Computed values

hybrid DFT (HSE06) predicts that vacant O site near the boundary between non-crystalline La2O3 and non-crystalline SiO2 (z = 4.0 Å into a-La2O3 (z = 0 at interface 2), bonding neighbors: 4 La) (remark: one site in one model; this method missed its lab check) has an isotropic 139La hyperfine splitting constant of the atom bearing the most spin density, in the +1 charge state of 621.3 MHz.
RPBE//rev-vdW-DF2 gives HCHO(ads) → HCO(ads) + H(ads) on Ru(0001) with 1.3 nm⁻² of preadsorbed 2,3-dimethylbutadiene (1.59 nm² cell, dmbd: 2,3-dimethylbutadiene) a reaction barrier measured from the adsorbed reactant of 0.18 eV.
PBEsol on HSE06 geometries gives a defect pair of Sc at the Hf position and Ti at the Hf position in baddeleyite-type HfO2 (charge 0, spin 1/2, about C1 symmetry, nucleus: O with 3 Hf at 2.03 to 2.16 Å, 2.85 Å from the atom with the most spin) (remark: a lower, rearranged state exists) an isotropic hyperfine interaction with the oxygen-17 nucleus of -3.25 MHz, an axial component of the ¹⁷O hyperfine tensor, (A∥ − A_iso)/2 of -8.72 MHz, a nuclear quadrupole coupling constant of ¹⁷O of -0.96 MHz and an integrated spin magnetization in the atom's Voronoi volume of 0.055 electrons.
hybrid DFT (HSE06) predicts that As on Si's site next to interstitial Si in diamond cubic Si (Fd-3m) (net spin 0 μB at charge +1 and 1 μB at charge 0) (remark: it has rearranged away from the named sites) has a (+1/0) thermodynamic transition level above the valence band edge of 0.39 eV and a (+1/0) thermodynamic transition level below the conduction band edge of 0.75 eV.
DFT (r2SCAN) predicts that a Ga atom (bonded to 4 O; 3.81 Å from the defect) at an O vacancy (charge +2; the missing O was bonded to 1 In and 1 Ga; nearest metals In at 2.3 Å, Zn at 2.9 Å, Ga at 3.1 Å, In at 3.2 Å and In at 3.3 Å) in InGaZnO4 (amorphous, quench rate = 3 K/ps) (remark: such values missed their lab check; a learned potential made the glass; includes a lasting rearrangement of the glass; the sign means little, as η is near 1) has a C_Q(⁷¹Ga) of 13.5 MHz and a quadrupole asymmetry parameter η of 0.93.
r²SCAN ΔSCF on r²SCAN+rVV10 geometries predicts that a C atom (in C4H12N2Si; bonded to 3 H and N; one of 4 alike) of reacted SiH2(NMe2)2 (split into C4H12N2Si (on Ir and O), H (on O) and H (on Ir)) on Ir(111), with a quarter layer of O in fcc hollows (2×2) (coverage 0.98 per nm²) (remark: its lab check passed, but had no case like this; other products may be lower; the hole is probably overscreened in this small cell) has a C 1s binding energy (referenced to the Fermi level, calibrated to one measured line) of 285.81 eV.
DFT (r2SCAN) predicts that an H atom (neighbours Ga at 1.62 Å (which has 3 O), Zn at 1.77 Å (3 O); nearest O at 2.66 and 2.70 Å) at an O vacancy holding one H (charge +1; as H on metal; the missing O was bonded to 1 Ga and 3 Zn; nearest metals Ga at 1.7 Å, Zn at 2.0 Å, Zn at 2.1 Å, Zn at 2.6 Å and Zn at 3.4 Å) in a-In–Ga–Zn–O with cation ratio In:Ga:Zn = 1:3:6 (remark: such values missed their lab check, which had only other elements; a learned potential made the glass) has a quadrupolar coupling C_Q(²H) of 0.071 MHz and a quadrupole asymmetry parameter η of 0.33.
DFT (r2SCAN) gives tetragonal Sn (I41/amd, No. 141) (β-Sn-type lattice, uniaxial tension in the [001] direction, transverse and shear stresses relaxed) (remark: past the first instability in r2SCAN) a volumetric strain at a tensile strain of 20% of 9.4 %.